Calculated properties

According to GGA-PBEsol, AcB₆ (space group Pm3̄m, no. 221) (wavelength: 555, thickness: 10) has a redness a* of -12, a yellowness b* of -12, a chroma C* of 17, a share of sunlight that a flat surface absorbs of 42 %, a transmittance of daylight through a film 10 nm thick of 74 % and a width of the hyperbolic range of photon energy of 0.00 eV. At the GW (G0W0 from r2SCAN) level, SrHg(SCN)₄ (space group I222, no. 23) (start: r²SCAN) shows a calculated band gap of 4.21 eV. At the PBE, from the optical spectrum level, SrInAl (space group Pnma, no. 62) (wavelength: 300, thickness: 10) shows a plasma energy of the free electrons of 2.86 eV. At the PET-OMAD, anharmonic (SCPH), static frequency at 300 K (on a structure that the potential relaxed and DFT didn't) level, sodium arsenide (space group P6₃/mmc, no. 194) (temperature: 300) shows a static frequency of the lowest optical mode at Γ at 300 K by SCPH in a learned potential of 58 cm⁻¹. At the r2SCAN+rVV10 level, RbCuS (space group Cmcm, no. 63) shows a formation energy of -0.82 eV per atom. According to r2SCAN, for the best-conducting or the mean polarisation, Pd₄Al₃Si (space group R3, no. 146) has an energy of the lowest plasmon for the best-conducting or the mean polarisation of 18.96 eV. According to HSE06+D3, chalcopyrite cadmium tin phosphide has a volume of 24.5 Å³ per atom. At the GGA-PBEsol level, Li₃Pd₄Pb (space group P4/mmm, no. 123) shows a resistivity at 300 K of a square wire 8 nm wide of 12.7 μΩ cm. According to r²SCAN, Rb4BrF3 (space group R-3m) has a volume of 26.2 Å³ per atom. According to HSE, In₂ONCl (space group R3̄m, no. 166) has a calculated least direct gap of 1.52 eV. At the r²SCAN level, KTiF₅ (space group P4/m, no. 83) shows a magnetic moment of 0.00 μB per atom. According to r²SCAN, Sr₂CuZnSi₂ (space group P6̄m2, no. 187) has a formation energy of -0.46 eV per atom. According to r2SCAN+rVV10 with independent particles and HSE06's gap, at 589 nm, CsInTe₂ (space group I4/mcm, no. 140) (gap: HSE06, wavelength: 589, thickness: 500) has a refractive index at 589 nm, if that lies below the direct gap of 2.76 and a birefringence at 589 nm, if that lies below the direct gap of 0.302. According to r2SCAN+rVV10, Zn₂BeI₆ (space group C222, no. 21) has a magnetic moment of 0.00 μB per atom. At the HSE level, BaGe(BO₃)₂ (space group R3̄, no. 148) shows a calculated least direct gap of 6.40 eV. At the HSE level, Li₂PbGe (space group Fm3̄m, no. 225) shows a calculated band gap of 0.00 eV.